r²SCAN run on V3Fe in Pm-3n, Ni substituting for Fe, 1 in 8 finished: energy of substitution = -0.6 eV